When cubic ReO3 (space group Pm-3m) (+0.5% biaxial strain in the (110) plane) is calculated with GGA-PBEsol (remark: doubtful), the density of states within about 0.2 eV of the Fermi level is 0.223 states/eV per atom.

When ThOs2Si2 (space group I4/mmm, No. 139) (+1.5% uniaxial strain along [001]) is calculated with r²SCAN, the density of states within about 0.2 eV of the Fermi level is 0.506 states/eV per atom, the energy relative to the unstrained cell is 2.795 meV/atom and the uniaxial stress, positive in tension is 3.187 GPa.

We ran GGA-PBE on TaRuRhCo (space group Pmmm) and found that its density of states within about 0.2 eV of the Fermi level is 0.949 states/eV per atom, its mean Fermi velocity is 3.698 10⁵ m/s, its shear modulus (Hill average) is 135.9 GPa, its Young's modulus (Hill average) is 347.4 GPa, its Poisson's ratio (Hill average) is 0.278 and its longitudinal speed of sound in a polycrystal is 5.780 km/s.

When tetragonal SnP is calculated with r²SCAN, the density of states within about 0.2 eV of the Fermi level is 0.244 states/eV per atom and the mean Fermi velocity is 13.82 10⁵ m/s.

We ran LDA on CaCdSn (space group P-62m, No. 189) (+2.25% shear strain between [11-20] and [1-100]) and found that its density of states within about 0.2 eV of the Fermi level is 0.130 states/eV per atom, its energy relative to the unstrained cell is 0.993 meV/atom and its shear stress is 0.620 GPa.

We ran LDA on GaSi2 (space group P-3m1) (remark: doubtful) and found that its density of states within about 0.2 eV of the Fermi level is 0.379 states/eV per atom.

We ran GGA-PBE on HfZrN2 (space group P-6m2, No. 187) (-1.5% biaxial strain in the (11-20) plane) and found that its density of states within about 0.2 eV of the Fermi level is 0.251 states/eV per atom, its energy relative to the unstrained cell is 9.687 meV/atom and its mean in-plane stress, positive in tension is -8.858 GPa.

When CaLaPd4Ge4 (space group C2/m, No. 12) is calculated with GGA-PBEsol, the density of states within about 0.2 eV of the Fermi level is 0.546 states/eV per atom.

We ran GGA-PBEsol on WMo2 (space group P-3m1) (+1% biaxial strain in the (0001) plane) and found that its density of states within about 0.2 eV of the Fermi level is 0.571 states/eV per atom, its mean Fermi velocity is 7.397 10⁵ m/s, its energy relative to the unstrained cell is 4.031 meV/atom and its mean in-plane stress, positive in tension is 4.489 GPa.

We ran RPBE on CoRh (space group P4/mmm, No. 123) and found that its density of states within about 0.2 eV of the Fermi level is 1.294 states/eV per atom, its spin polarisation near the Fermi level is -31.07 % and its largest spin moment on one atom is 1.806 μB.

We ran LDA on PbGa (space group I-4m2, No. 119) and found that its density of states within about 0.2 eV of the Fermi level is 0.605 states/eV per atom and its mean Fermi velocity is 10.08 10⁵ m/s.

In the lab, MnTe (NiAs type, P63/mmc) shows an ordered moment of 5 μB (for Mn). We ran r²SCAN on MnTe (space group Fm-3m) (remark: not the ground state) and found that its density of states within about 0.2 eV of the Fermi level is 0.194 states/eV per atom, its mean Fermi velocity is 4.673 10⁵ m/s, its spin polarisation near the Fermi level is 53.95 % and its largest spin moment on one atom is 4.484 μB.

When AgPd2AuIn2 (space group P3m1) (+1.6% biaxial strain in the (11-20) plane, other dimensions held) is calculated with GGA-PBEsol, the density of states within about 0.2 eV of the Fermi level is 0.397 states/eV per atom, the energy relative to the unstrained cell is 7.767 meV/atom and the mean in-plane stress, positive in tension is 4.315 GPa.

When NbSnSe2Te2 (space group P2/m) (-3% biaxial strain in the (001) plane) is calculated with r²SCAN, the density of states within about 0.2 eV of the Fermi level is 0.387 states/eV per atom.

When CePtIn (space group P-62m, No. 189) is calculated with RPBE+SOC, the density of states within about 0.2 eV of the Fermi level is 1.655 states/eV per atom.

When Cs (space group P63/mmc, No. 194) is calculated with GGA-PBEsol, the density of states within about 0.2 eV of the Fermi level is 1.269 states/eV per atom and the mean Fermi velocity is 5.108 10⁵ m/s.

We ran LDA on LaTiSi (space group I41md) and found that its density of states within about 0.2 eV of the Fermi level is 1.499 states/eV per atom.

When YInAl2As4 (space group P4/mmm, No. 123) is calculated with GGA-PBEsol, the density of states within about 0.2 eV of the Fermi level is 0.328 states/eV per atom.

When FeCoPtNi (space group Pmmm) (+1.6% uniaxial strain along [001]) is calculated with rSCAN, the density of states within about 0.2 eV of the Fermi level is 0.481 states/eV per atom, the spin polarisation near the Fermi level is -38.40 % and the largest spin moment on one atom is 3.120 μB.

When orthorhombic Ag3Sn is calculated with GGA-PBEsol, the density of states within about 0.2 eV of the Fermi level is 0.290 states/eV per atom.

When Si4Ge3C (space group P-43m, No. 215) is calculated with GGA-PBEsol (remark: doubtful), the density of states within about 0.2 eV of the Fermi level is 0.060 states/eV per atom.

We ran GGA-PBE on InGaNSb (space group P3m1, No. 156) and found that its density of states within about 0.2 eV of the Fermi level is 0.203 states/eV per atom.

We ran AM05 on rock-salt CdTe (space group Fm-3m) and found that its density of states within about 0.2 eV of the Fermi level is 0.447 states/eV per atom and its mean Fermi velocity is 5.931 10⁵ m/s.

We ran LDA on SnSi3Ge4 (space group P3m1, No. 156) and found that its density of states within about 0.2 eV of the Fermi level is 0.100 states/eV per atom.

We ran r²SCAN on Mn3Co3Pt2 (space group P4mm, No. 99) (remark: not the ground state) and found that its density of states within about 0.2 eV of the Fermi level is 0.543 states/eV per atom, its spin polarisation near the Fermi level is -38.09 % and its largest spin moment on one atom is 3.845 μB.

We ran PBE+D3(BJ) on CdCuO2 (space group P21/m) and found that its density of states within about 0.2 eV of the Fermi level is 0.194 states/eV per atom.

When Sr2HfRuO6 (space group C2/m, No. 12) (+1.5% biaxial strain in the (001) plane) is calculated with GGA-PBEsol, the density of states within about 0.2 eV of the Fermi level is 0.279 states/eV per atom, the spin polarisation near the Fermi level is -97.01 %, the largest spin moment on one atom is 1.064 μB, the energy relative to the unstrained cell is 4.367 meV/atom and the mean in-plane stress, positive in tension is 3.813 GPa.

We ran GGA-PBEsol on a 2D sheet of ZrSeTe (+1.5% biaxial strain in its plane) and found that its density of states within about 0.2 eV of the Fermi level is 0.215 states/eV per atom, its energy relative to the unstrained cell is 2.384 meV/atom and its mean in-plane stress, positive in tension is 0.872 N/m.

When PtCuSn2 (space group Pnnm, No. 58) is calculated with GGA-PBE, the density of states within about 0.2 eV of the Fermi level is 0.392 states/eV per atom.

We ran PBE+D3(BJ) on Ga2NAs (space group R3m, No. 160) and found that its density of states within about 0.2 eV of the Fermi level is 0.134 states/eV per atom.

When WVS2Te2 (space group P-6m2, No. 187) (on the lattice of WMoS2Te2) is calculated with GGA-PBE, the density of states within about 0.2 eV of the Fermi level is 0.360 states/eV per atom, the spin polarisation near the Fermi level is -39.85 % and the largest spin moment on one atom is 0.961 μB.

As measured, unstrained HfB2 (P6/mmm) has a shear modulus of 228 GPa and a Young's modulus of 500 GPa (298 K). We ran r²SCAN on HfB2 (space group P6/mmm, No. 191) (on the lattice of TiB2) and found that its density of states within about 0.2 eV of the Fermi level is 0.089 states/eV per atom, its shear modulus (Hill average) is 364.0 GPa, its Young's modulus (Hill average) is 858.2 GPa, its elastic constant C11 is 909.7 GPa, its elastic constant C12 is 147.8 GPa and its elastic constant C13 is 282.8 GPa.